Compound	System	Theory	Remark	log10 of the forward rate constant (s⁻¹) at 25 °C, starting from the adsorbed reactant	log10 of the forward rate constant (s⁻¹) at 250 °C, starting from the adsorbed reactant	log10 of the forward rate constant (s⁻¹) at 600 °C, starting from the adsorbed reactant
α-quartz SiO2(0001) (bare, siloxane-bridged surface, no silanols)	etch step (*O)3SiF + HF(g) + HF(g) → (*O)2SiF2 + *OH + HF(g) (HF breaking the Si-O back bond, with a second HF as the proton's relay; once the site has reacted with 1 HF), cell area 1.44 nm²	transition-state theory on rev-vdW-DF2//r2SCAN+rVV10	r2SCAN+rVV10 missed its lab check on barriers; the products lie above the transition state	0.8	5.2	7.4